DFT results

formula & theory & remark & result \\
\hline
amorphous Sr$_{0.45}$Al$_{0.405}$Y$_{0.08}$Si$_{0.065}$O$_{1.31}$ & DFT-HSE06 & a learned potential made the glass & computed band gap E$_g$ including band-tail states 4.72 eV \\
amorphous S$_{0.74}$Ge$_{0.26}$ & r2SCAN+D3 & a learned potential made the glass & ΔE$_f$ -0.200 eV per atom \\
amorphous Si$_{0.67}$K$_{0.17}$Y$_{0.16}$O$_{1.67}$ & DFT-r2SCAN & a learned potential made the glass & ε$_s$ 6.69 \\
amorphous Si$_{0.62}$B$_{0.26}$Li$_{0.12}$O$_{1.69}$ & r2SCAN with HSE06's shift & a learned potential made the glass & computed E$_{Tauc}$ 7.61 eV; refractive index at 633 nm 1.512 \\
amorphous Zn$_{0.69}$W$_{0.2}$In$_{0.11}$O$_{1.46}$ & DFT-r2SCAN & a learned potential made the glass & ε$_s$ 14.2 \\
amorphous Te$_{0.41}$S$_{0.38}$P$_{0.12}$Ge$_{0.09}$ & r2SCAN with HSE06's shift & a learned potential made the glass; this method failed a lab check: Tauc gap, between like materials & computed E$_{Tauc}$ 0.907 eV \\
amorphous Ti$_{0.9}$Zn$_{0.1}$O$_{1.9}$ & r2SCAN with HSE06's shift & a learned potential made the glass & computed E$_{Tauc}$ 4.06 eV; refractive index at 633 nm 2.418 \\
amorphous Si43Y26Zr24B7 oxide & r2SCAN+rVV10 & a learned potential made the glass & mass density (ρ) 3.930 g/cm3; Young's modulus E 93.4 GPa; cation coordination number (mean) 5.18; average bond length 1.992 angstrom; energy of formation -3.33 eV per atom \\
amorphous silicon oxynitride (N/(N+O) = 0.14) & DFT-r2SCAN & a learned potential made the glass & ε$_s$ 4.43 \\
amorphous Si$_{0.68}$B$_{0.26}$Mg$_{0.06}$O$_{1.81}$ & r2SCAN with HSE06's shift & a learned potential made the glass & computed E$_{Tauc}$ 7.57 eV; refractive index at 633 nm 1.490 \\
amorphous Si48As22Se30 & r2SCAN with HSE06's shift & a learned potential made the glass; this method failed a lab check: Tauc gap, between like materials & computed E$_{Tauc}$ 1.71 eV \\
amorphous Sb-Se-Ge (30 at.% Se and 20 at.% Ge, balance Sb) & r2SCAN with HSE06's shift & a learned potential made the glass; this method failed a lab check: Tauc gap, between like materials & computed E$_{Tauc}$ 0.285 eV \\
amorphous Se$_{0.94}$Ge$_{0.06}$ & r2SCAN with HSE06's shift & a learned potential made the glass & refractive index at 1550 nm 2.602 \\
amorphous Si69B31 oxynitride with 45% N & r2SCAN+rVV10 & a learned potential made the glass & mass density (ρ) 2.425 g/cm3; Young's modulus E 116 GPa; cation coordination number (mean) 3.65; average bond length 1.617 angstrom; energy of formation -1.93 eV per atom \\
amorphous Si67B17Al16 oxynitride with 46% N & r2SCAN+rVV10 & a learned potential made the glass & mass density (ρ) 2.676 g/cm3; Young's modulus E 139 GPa; cation coordination number (mean) 3.85; average bond length 1.678 angstrom; energy of formation -1.97 eV per atom \\
amorphous Ge40As20S40 & a learned potential & - & mass density (ρ) 3.774 g/cm3; number density 39.97 atoms/nm³; mean coordination number 2.971 \\